{"compound": "NaScHfO4", "space_group": "Pmc21", "method": "r2SCAN", "formation energy [eV/atom]": -3.4}
{"compound": "Rb2PdPt2S4", "space_group": "Fmmm", "method": "r²SCAN+rVV10", "formation energy [eV/atom]": -0.8}
{"compound": "La3ScO6", "space_group": "Ia-3, cubic", "method": "r2SCAN", "formation energy [eV/atom]": -3.7}
{"compound": "Pt2InSn2", "space_group": "P63/mmc", "method": "r2SCAN", "formation energy [eV/atom]": -0.6}
{"compound": "La4Sn", "space_group": "I4/m", "method": "r²SCAN+rVV10", "formation energy [eV/atom]": -0.4}
{"compound": "MgPt2TiO4", "space_group": "C2/m, monoclinic", "method": "r2SCAN", "formation energy [eV/atom]": -2.1}
{"compound": "BaIr4B4", "space_group": "P4_2/n, tetragonal", "method": "PBE", "formation energy [eV/atom]": -0.4}
{"compound": "CdGaAlTe4", "space_group": "I-4, tetragonal", "method": "r²SCAN+rVV10", "formation energy [eV/atom]": -0.5}
{"compound": "Dy2CBr2", "space_group": "R-3m, rhombohedral", "method": "optB86b-vdW", "formation energy [eV/atom]": -1.4}
{"compound": "Sc6Pt8F3", "space_group": "Pm-3m, cubic", "method": "r²SCAN+rVV10", "formation energy [eV/atom]": -0.8}
{"compound": "Y4MgNi2In", "space_group": "Amm2, orthorhombic", "method": "r2SCAN", "formation energy [eV/atom]": -0.4}
{"compound": "LaPt3", "space_group": "Pm-3m, cubic", "method": "PBE", "formation energy [eV/atom]": -0.8}
{"compound": "Ba2Pt2SiAs", "space_group": "P2_1, monoclinic", "method": "r2SCAN", "formation energy [eV/atom]": -1.1}
{"compound": "NaHf2Pd2", "space_group": "I4/mmm, tetragonal", "system": "without spin polarization", "method": "r2SCAN", "formation energy [eV/atom]": -0.4}
{"compound": "TiNb3Ni12", "space_group": "Pmm2, orthorhombic", "method": "r2SCAN", "formation energy [eV/atom]": -0.3}
{"compound": "CoNi2Ga3", "space_group": "P-3m1", "method": "r2SCAN", "formation energy [eV/atom]": -0.3}
{"compound": "kappa-carbide Co3AlC", "method": "r2SCAN", "formation energy [eV/atom]": -0.1}
{"compound": "LaInF6", "space_group": "P21/m", "method": "r2SCAN", "formation energy [eV/atom]": -3.6}
{"compound": "InGaO3 II", "method": "r²SCAN+rVV10", "formation energy [eV/atom]": -2.0}
{"compound": "TlTaS3", "space_group": "Pnma, orthorhombic", "method": "r2SCAN", "formation energy [eV/atom]": -1.0}
{"compound": "HoScCl6", "space_group": "F222, orthorhombic", "method": "r²SCAN+rVV10", "formation energy [eV/atom]": -2.6}
{"compound": "BaAu2", "space_group": "P6/mmm, hexagonal", "method": "r²SCAN+rVV10", "formation energy [eV/atom]": -0.8}
{"compound": "Sr3CaZrO6", "space_group": "R-3c, rhombohedral", "method": "r2SCAN", "formation energy [eV/atom]": -3.3}
{"compound": "V2MoO8", "space_group": "Pmn2_1, orthorhombic", "method": "r²SCAN+rVV10", "formation energy [eV/atom]": -2.3}